Calculated properties

At the PET-OMat-S (machine-learned potential) level, Zn$_2$HgCd$_3$S$_6$ in P3m1 shows a B$_0$ of 56 GPa.
According to PBEsol+U+D4, Zn$_3$Se$_2$Te in P3m1 has an elastic stiffness c13 of 37.58 GPa, an elastic stiffness c33 of 111.2 GPa, an elastic stiffness c44 of 22.96 GPa, a Poisson's ratio (Voigt–Reuss–Hill average) of 0.311, a longitudinal sound velocity v$_l$ (polycrystalline) of 4.164 km/s and an isotropic aggregate V$_S$ of 2.180 km/s.